1. isolated Bi atom on defective free-standing ML InSe (one V_Se, upper face), at the site where it settles coming from above, 63 atoms per repeat unit of the sheet: r2SCAN+rVV10 highest filled level relative to the vacuum (on the atom's side) -5.90 eV, lowest empty level relative to the vacuum (on the atom's side) -5.38 eV
2. Cs adatom on free-standing 1H-MoS2 monolayer with a Mo monovacancy, as adsorbed, periodic sheet model with 80 atoms: HSE06+rVV10 on r2SCAN+rVV10 geometries highest filled level relative to the vacuum (on the atom's side) -4.81 eV, lowest empty level relative to the vacuum (on the atom's side) -4.12 eV
3. one Cu atom on free-standing monolayer 1H-MoS2 with a vacancy of one Mo and three of its S neighbours (cut from the upper face), where it lands from above, in a periodic sheet of 77 atoms: HSE06+rVV10 on r2SCAN+rVV10 geometries highest filled level relative to the vacuum (on the atom's side) -6.04 eV, lowest empty level relative to the vacuum (on the atom's side) -5.29 eV
4. one Al atom on free-standing monolayer 1T-ZrS2 with two S vacancies, one in each face and as close as they can be, where it lands, in a periodic sheet of 46 atoms: HSE06+rVV10 on r2SCAN+rVV10 geometries (remark: the spin state depends on the k-mesh) highest filled level relative to the vacuum (on the atom's side) -5.19 eV, lowest empty level relative to the vacuum (on the atom's side) -4.84 eV